ScMnSi (P-62m): theory against experiment

Lattice constant a: calculated: DFT (PBEsol) 6.46 Å | expt.: 6.551 Å (Fe2P type, X-ray diffraction)
Lattice constant c: calculated: DFT (PBEsol) 3.761 Å | expt.: 3.861 Å (Fe2P type, X-ray diffraction)
Density: calculated: SCAN 4.36 g/cm³; DFT (PBE) 4.53 g/cm³; DFT (r2SCAN) 4.3 g/cm³; r2SCAN+rVV10 4.34 g/cm³ | expt.: 4.44 g/cm³ (Fe2P type, X-ray density, X-ray diffraction)